compound  symmetry  system  functional  result
theta-TaN  -  Zn on the Ta site, 1 out of 18  PBEsol  N(E) within ~0.4 eV of EF 0.212 states/eV per atom
chalcopyrite CuGaS2  -  Rh on the Ga site, 1 out of 8  r2SCAN  substitution energy 2.30 eV
tetragonal ZrIr2Cu  P4/mmm, tetragonal  Au on the Ir site, 12.5% Au doping  r2SCAN  N(E) within ~0.4 eV of EF 0.475 states/eV per atom
HfTi4C5  C2/m  -  r2SCAN  formation energy from the elements -1.03 eV per atom
tetragonal LaHfRh2  P4/mmm, tetragonal  (110) face, 4.6 Å thin film  r2SCAN  γ_surf 1.12 J/m²
monoclinic SrTcO3  C2/m, monoclinic  (100) face, 12.2 Å thin film  r2SCAN+D3(BJ)-ATM  EA 2.96 eV
trigonal TaMo2  P-3m1, trigonal  neutral interstitial B atom, supercell of 36 atoms  PBEsol  N(E) within ~0.4 eV of EF 0.537 states/eV per atom
hexagonal Zr4C3Si  P6_3/mmc, hexagonal  neutral vacant Si site, supercell of 64 atoms  r2SCAN  mean radial displacement of the defect's first coordination shell (positive outward) -0.001 Å; largest host-atom relaxation distance 0.222 Å
monoclinic TaWMo2N4  C2, monoclinic  neutral vacant N site (next to 3 Mo, 2 Ta and 1 W), supercell size: 24 atoms, reference: pure elements  PBEsol  defect formation enthalpy ΔHf 1.49 eV
tetragonal BaAu3Ge  P4/nmm, tetragonal  In on the Au site (site 1 of 3), 8.33% In doping  HSE06  N(E) within ~0.4 eV of EF 0.354 states/eV per atom
Y6Co2Zn  Immm  Ta substituting for Y (13-fold site), 1 in 24  PBEsol  substitution energy 1.06 eV
Ti2TaRuAl4  Pmm2  neutral Al vacancy (site 2 of 4), 32-atom cell  r2SCAN  N(E) within ~0.4 eV of EF 0.701 states/eV per atom
tetragonal Y4AgIn  P4/mmm, tetragonal  Pt on the Ag site, 1 out of 4  r2SCAN+SOC  N(E) within ~0.4 eV of EF 1.115 states/eV per atom
trigonal Ni2Cu7  P-31m, trigonal  -  r2SCAN  lattice constant a 4.341 Å; c-axis lattice parameter 6.151 Å
CuMnTe2  P-4m2  neutral Mn-on-Te antisite, 32-atom cell, from the pure elements  r2SCAN  defect formation enthalpy ΔHf 2.21 eV
Sc3Ti2TaN6  C2/m  neutral Sc-on-Ti antisite, 36-atom cell  PBEsol  N(E) within ~0.4 eV of EF 0.293 states/eV per atom